Simulation summary

| compound | space group | method | remark | lowest optical phonon at the zone centre (negative if imaginary) [cm⁻¹] |
|---|---|---|---|---|
| Ti4Co5Cu | P4/mmm | EAM (force field) | doubtful: it relaxed to a cell whose proportions differ from the given one's by over 8% | 78.81 |